Calculated properties

| Crystal | Space group | Case | Theory | Remark | Result |
|---|---|---|---|---|---|
| ruthenium | P6$_{3}$/mmc | decohesion at a (0001) layer of interstitial hydrogen atoms, 15.79 H per nm² or 1 per primitive cell of the plane, neutral cell, cut between atomic planes 2.13 Å apart | r2SCAN | - | unrelaxed separation energy at an opening displacement of 0.25 Å 0.378 J/m^2; unrelaxed separation energy at an opening displacement of 0.45 Å 0.938 J/m^2; unrelaxed separation energy at an opening displacement of 0.65 Å 1.520 J/m^2; unrelaxed separation energy at an opening displacement of 0.9 Å 2.151 J/m^2; unrelaxed separation energy at an opening displacement of 1.4 Å 2.938 J/m^2; unrelaxed separation energy at an opening displacement of 2.2 Å 3.388 J/m^2 |
| copper | Fm-3m | cleavage along a (111) plane doped with Cr at Cu sites, 4.52 Cr per nm² or 1 per 4 primitive cells of the plane, neutral cell, cut between atomic planes 2.06 Å apart | r2SCAN | - | unrelaxed separation energy at an opening displacement of 0.25 Å 0.275 J/m^2; unrelaxed separation energy at an opening displacement of 0.45 Å 0.689 J/m^2; unrelaxed separation energy at an opening displacement of 0.5 Å 0.799 J/m^2; unrelaxed separation energy at an opening displacement of 0.65 Å 1.123 J/m^2; unrelaxed separation energy at an opening displacement of 0.9 Å 1.611 J/m^2; unrelaxed separation energy at an opening displacement of 1.4 Å 2.313 J/m^2 |
| titanium dioxide | P4$_{2}$/mnm | cleavage along the (100) plane, rutile-type structure, cut between atomic planes 0.50 Å apart, with O outermost on both sides | r2SCAN | - | unrelaxed separation energy at an opening displacement of 0.15 Å 0.127 J/m^2; unrelaxed separation energy at an opening displacement of 0.3 Å 0.429 J/m^2; unrelaxed separation energy at an opening displacement of 0.45 Å 0.814 J/m^2; unrelaxed separation energy at an opening displacement of 0.51 Å 0.976 J/m^2; unrelaxed separation energy at an opening displacement of 0.6 Å 1.220 J/m^2; unrelaxed separation energy at an opening displacement of 0.8 Å 1.731 J/m^2 |
| aluminum nitride | P6$_{3}$mc | cleavage along the (01-12) plane, wurtzite structure, a corrugated cut whose sides interlock by 0.61 Å, with N outermost on both sides | r2SCAN | this cut was chosen for its relaxed work, and a flat one may break fewer bonds | unrelaxed separation energy at an opening displacement of 1.05 Å 5.151 J/m^2; unrelaxed separation energy at an opening displacement of 1.4 Å 6.760 J/m^2; unrelaxed separation energy at an opening displacement of 1.9 Å 7.918 J/m^2; unrelaxed separation energy at an opening displacement of 2.6 Å 8.507 J/m^2; unrelaxed separation energy at an opening displacement of 3.6 Å 8.874 J/m^2 |
| cobalt | P6$_{3}$/mmc | cleavage along a (0001) plane doped with Si at Co sites, 4.78 Si per nm² or 1 per 4 primitive cells of the plane, neutral cell, cut between atomic planes 1.98 Å apart | PBEsol | - | unrelaxed separation energy at an opening displacement of 0.25 Å 0.411 J/m^2; unrelaxed separation energy at an opening displacement of 0.45 Å 1.046 J/m^2; unrelaxed separation energy at an opening displacement of 0.51 Å 1.254 J/m^2; unrelaxed separation energy at an opening displacement of 0.65 Å 1.734 J/m^2; unrelaxed separation energy at an opening displacement of 0.9 Å 2.518 J/m^2; unrelaxed separation energy at an opening displacement of 1.4 Å 3.631 J/m^2 |
| Al | Fm-3m | cleavage through a sheet of Rh on Al sites in the (111) plane, 3.63 Rh per nm² or 1 per 4 primitive cells of the plane, neutral cell, cut between atomic planes 2.30 Å apart | r2SCAN | - | unrelaxed separation energy at an opening displacement of 0.25 Å 0.182 J/m^2; unrelaxed separation energy at an opening displacement of 0.45 Å 0.473 J/m^2; unrelaxed separation energy at an opening displacement of 0.49 Å 0.536 J/m^2; unrelaxed separation energy at an opening displacement of 0.65 Å 0.781 J/m^2; unrelaxed separation energy at an opening displacement of 0.9 Å 1.114 J/m^2; unrelaxed separation energy at an opening displacement of 1.4 Å 1.552 J/m^2 |
| rhodium aluminide | Pm-3m | cleavage along the (100) plane, cut between atomic planes 1.49 Å apart, with Al outermost on one side and Rh on the other | r2SCAN | r2SCAN probably overstates the clean faces' magnetism | unrelaxed separation energy at an opening displacement of 0.15 Å 0.160 J/m^2; unrelaxed separation energy at an opening displacement of 0.3 Å 0.540 J/m^2; unrelaxed separation energy at an opening displacement of 0.45 Å 1.007 J/m^2; unrelaxed separation energy at an opening displacement of 0.6 Å 1.512 J/m^2; unrelaxed separation energy at an opening displacement of 0.66 Å 1.717 J/m^2; unrelaxed separation energy at an opening displacement of 0.8 Å 2.194 J/m^2 |
| IrAl | Pm-3m | cleavage along the (110) plane, cut between atomic planes 2.12 Å apart, with Ir and Al outermost on both sides | r2SCAN | - | unrelaxed separation energy at an opening displacement of 0.15 Å 0.173 J/m^2; unrelaxed separation energy at an opening displacement of 0.3 Å 0.570 J/m^2; unrelaxed separation energy at an opening displacement of 0.45 Å 1.053 J/m^2; unrelaxed separation energy at an opening displacement of 0.6 Å 1.548 J/m^2; unrelaxed separation energy at an opening displacement of 0.8 Å 2.155 J/m^2; unrelaxed separation energy at an opening displacement of 1.05 Å 2.788 J/m^2 |